r²SCAN+rVV10 run on AlGaS3 (space group No. 159) finished: sliding barrier ΔE_slide = 0.26 meV Å⁻²
r2SCAN run on LaPd4B (space group Pnma), (001) surface finished: surface energy = 1.34 J/m^2
r2SCAN run on O11V2W2 (space group No. 62) finished: net spin moment = 0.00 μB per atom
r2SCAN run on B2SiTi2 (space group No. 65) finished: ΔHf = -0.82 eV per atom
r2SCAN run on O6Tl2W (space group No. 13) finished: net spin moment = 0.00 μB per atom
r²SCAN+rVV10 run on K2MgS4Si (space group No. 70) finished: percentage area of the main crystallographic form in the equilibrium habit = 50 %, flatness of the equilibrium crystal habit = 1.11, Wulff shape sphericity Ψ = 0.80, energy of formation of a 5 nm nanocrystal = -1.310 eV per atom
r2SCAN run on Al4As4PtZn (space group No. 82) finished: ΔHf = -0.45 eV per atom
PBEsol run on BeCu3Mg2 (space group No. 194) finished: modulus of rigidity (G) = 57 GPa, elastic modulus = 144 GPa
r2SCAN run on (110) KLa2NaO8TiV surface (space group No. 99) finished: surface energy = 0.97 J/m^2
r²SCAN+rVV10 run on I7Rb3Zr2 (space group No. 2) finished: net spin moment = 0.00 μB per atom
r²SCAN+U run on Fe11O32P8Ti (space group No. 1) finished: ΔHf = -2.19 eV per atom
r2SCAN run on PtY (space group No. 194) finished: mass density = 10.04 g cm⁻³, decomposition energy ΔEd (compound minus competing phases) = 57 meV atom⁻¹, cohesive energy = 6.19 eV per atom, N(EF) = 0.41 per eV per atom
r2SCAN run on Cu5Sc3 (space group No. 123) finished: modulus of rigidity (G) = 42 GPa, elastic modulus = 110 GPa
r2SCAN run on (10-14) CaN2Ta surface (space group No. 166) (remark: on (10−14), N next to Ca, H to N) finished: r²SCAN co-adsorption energy of adjacent NH3 fragments = -0.66 eV
HSE06 run on Ge8O47SeTi16 (space group No. 1) finished: calculated E_gap = 4.26 eV
r2SCAN run on CoO7Sn3 (space group No. 2) finished: modulus of rigidity (G) = 74 GPa, elastic modulus = 196 GPa
r²SCAN+rVV10 run on (001) AgP2Se6V surface (space group No. 1) finished: EA (semi-local DFT) = 5.00 eV, ionization potential (semilocal DFT) = 5.51 eV
HSE06 run on AlAs4In3 (space group No. 38) finished: V/N = 27.0 A^3/atom
r²SCAN+rVV10, against HSE06's band edges run on Cu2GaBTe4 (space group I-4), interstitial H finished: donor level below the CBM = 1.49 eV, acceptor level above the VBM = 0.06 eV, deepest defect level measured from the nearest band edge = 0.06 eV, formation energy of H_i⁺ at the VBM = 1.53 eV
r²SCAN+rVV10 run on As7Cs4Ni3Ta2Zn2 (space group No. 115) finished: ΔHf = -0.53 eV per atom
r2SCAN run on Be2MgN2 (space group No. 164) finished: calculated E_gap = 4.79 eV
the study of adsorption in BEEF-vdW (on RPBE's structures) run on (10-1) Hf5S8Zr surface (space group No. 6) finished: standard deviation of the hydrogen adsorption energy over the BEEF-vdW ensemble = 0.10 eV
a learned potential (on structures that it relaxed and DFT didn't) run on AgAs2In3Se2 (space group No. 115), ion: Ag, by: vacancy, directions: 1 finished: MLIP migration energy for vacancy-mediated Ag diffusion along the most favorable pathway = 0.73 eV
r2SCAN run on (10-10) C5TiW4 surface (space group No. 187) finished: surface energy = 3.50 J/m^2
r2SCAN run on F6InTlZn (space group No. 62) finished: V/N = 16.1 A^3/atom
r²SCAN+rVV10 run on Ag7Te4 (space group P1) finished: bulk modulus B = 64 GPa
r2SCAN run on scandium orthoborate (space group No. 62) finished: mass density = 3.36 g cm⁻³, decomposition energy ΔEd (compound minus competing phases) = 26 meV atom⁻¹, cohesive energy = 7.00 eV per atom [measured: ScBO3 (calcite type, R-3c): density = 3.45 g/cm³]
HSE06 run on O4TiTl4 (space group No. 86) finished: calculated E_gap = 2.58 eV
r2SCAN run on MgCo10Zn4Si5 (space group P4/m), (001) surface, slab: large finished: meta-GGA (r2SCAN) adsorption energy for *H = -0.43 eV
r2SCAN run on Fe12GeSi8Te3 (space group No. 99) finished: modulus of rigidity (G) = 33 GPa, elastic modulus = 81 GPa
r2SCAN run on cubic SrZrO3 (space group Pm-3m), (210) surface finished: surface energy = 1.34 J/m^2
r²SCAN+D4 run on (0001) dibismuth tritelluride surface (space group No. 164) finished: surface energy = 0.11 J/m^2